CuGa2LaMg (I-4m2) was studied in DFT-r2SCAN, where its B_0 equals 72 GPa. Au4Pd3Ti (Immm) was studied in DFT-r2SCAN, where its B_0 equals 168 GPa. Within DFT-r2SCAN, Be2F7LiNa2 (P-421m) is found to have a B_0 of 42 GPa. Within DFT-r2SCAN, AlLaPd4 (Cmmm) is found to have a B_0 of 132 GPa. BaBSe3 (C2/m) was studied in r2SCAN+rVV10, where its B_0 equals 24 GPa. Ag5Al7Sr (Imm2) was studied in DFT-r2SCAN, where its B_0 equals 87 GPa. Within r2SCAN+rVV10, CrO6Pd2 (P-1) is found to have a B_0 of 82 GPa. As measured, P2O5 (amorphous) has a bulk modulus of 24.8 GPa (293 K). o'-phosphoric anhydride (Pnma) was studied in r2SCAN+rVV10, where its B_0 equals 49 GPa. Within DFT-r2SCAN, NP2V6 (C2/m) is found to have a B_0 of 227 GPa. Within DFT-r2SCAN, Ca5SbSn2 (I4/mcm) is found to have a B_0 of 37 GPa. ScTaPt2Sn2 (Pmn21) was studied in DFT-r2SCAN, where its B_0 equals 147 GPa. Within DFT-r2SCAN, Cu4Ga3La2Pd (P-4m2) is found to have a B_0 of 96 GPa.